Simulation summary

With r²SCAN, we obtain for monoclinic Zr4BN2(001) (C2/m, #12) (remark: on (001), nearest to Zr) a DFT-r2SCAN reaction barrier for H2O dissociation from the adsorbed molecular precursor of 0.05 eV and a r2SCAN TS energy for H2O dissociation relative to the gas-phase molecule and clean surface of -0.962 eV. Calculations on cubic Nb6OsAl(100) (Pm-3, #200) with r²SCAN (remark: on the Nb2Al side of (100), next to Nb) yield a DFT-r2SCAN reaction barrier for H2O dissociation from the adsorbed molecular precursor of 0.30 eV, a r2SCAN energy of H2O fragments coadsorbed on neighboring sites of -2.38 eV and a r2SCAN TS energy for H2O dissociation relative to the gas-phase molecule and clean surface of -0.695 eV. With r²SCAN, we obtain for tetragonal LaNi2Si2(103) (I4/mmm, #139) (remark: on (103), O next to La, H to La and Si) a DFT-r2SCAN reaction barrier for H2O dissociation from the adsorbed molecular precursor of 0.33 eV, a r2SCAN TS energy for H2O dissociation relative to the gas-phase molecule and clean surface of -0.394 eV and a r2SCAN energy of H2O fragments coadsorbed on neighboring sites of -1.29 eV. With r²SCAN, we obtain for monoclinic Tb3Cu2Ge4(001) (C2/m, #12) (remark: on (001), O next to Tb, H to Ge and Tb) a DFT-r2SCAN reaction barrier for H2O dissociation from the adsorbed molecular precursor of 0.45 eV and a r2SCAN TS energy for H2O dissociation relative to the gas-phase molecule and clean surface of -0.535 eV. Calculations on orthorhombic VCo2B4(112) (Immm, #71) with r²SCAN (remark: on (112), O next to V, H to B, Co and V) yield a DFT-r2SCAN reaction barrier for H2O dissociation from the adsorbed molecular precursor of 0.95 eV, a r2SCAN E_act for surface dissociation of H2O (gas-phase initial state) of 0.21 eV, a r2SCAN energy of H2O fragments coadsorbed on neighboring sites of -0.50 eV and a r2SCAN TS energy for H2O dissociation relative to the gas-phase molecule and clean surface of 0.21 eV. Calculations on the (110) surface of B2 TiOs (Pm-3m) with r²SCAN (remark: on (110), O next to Ti, H to Os and Ti) yield a DFT-r2SCAN reaction barrier for H2O dissociation from the adsorbed molecular precursor of 0.30 eV and a r2SCAN TS energy for H2O dissociation relative to the gas-phase molecule and clean surface of -0.505 eV. With r²SCAN, we obtain for rhombohedral Zr3N(11-23) (R-3c, #167) (remark: on (11−23), nearest to Zr) a DFT-r2SCAN reaction barrier for H2O dissociation from the adsorbed molecular precursor of 0.10 eV. With r²SCAN, we obtain for the (001) surface of HfPd5Si (P4/mmm) (remark: on (001), O next to Si, H to Pd) a DFT-r2SCAN reaction barrier for H2O dissociation from the adsorbed molecular precursor of 0.49 eV, a r2SCAN E_act for surface dissociation of H2O (gas-phase initial state) of 0.21 eV, a r2SCAN energy of H2O fragments coadsorbed on neighboring sites of -1.62 eV and a r2SCAN TS energy for H2O dissociation relative to the gas-phase molecule and clean surface of 0.211 eV.